| Compound | Method | Remark | 300 K min. thermal conductivity (Cahill-Pohl) [W m-1 K-1] | κ<sub>min</sub> (Cahill-Pohl, high-T limit) [W m-1 K-1] | Compressional wave velocity [km s⁻¹] | Transverse sound velocity [km s⁻¹] |
|---|---|---|---|---|---|---|
| Sn<sub>0.56</sub>Mg<sub>0.23</sub>Zn<sub>0.16</sub>W<sub>0.05</sub>O<sub>1.66</sub> glass | r²SCAN+rVV10 | a learned potential made the glass | 0.98 | 1.1 | 5.26 | 2.72 |
| Sn<sub>0.68</sub>In<sub>0.18</sub>W<sub>0.08</sub>Zn<sub>0.06</sub>O<sub>1.93</sub> glass | r²SCAN+rVV10 | a learned potential made the glass | 0.92 | 1.0 | 4.97 | 2.54 |
| amorphous Sn51Zn22W20Ga7 oxide | r²SCAN+rVV10 | a learned potential made the glass | 0.87 | 0.96 | 4.64 | 2.44 |
| (SiO<sub>2</sub>)<sub>0.431</sub>(PbO)<sub>0.569</sub> glass | r²SCAN+rVV10 | a learned potential made the glass | 0.48 | 0.50 | 2.83 | 1.53 |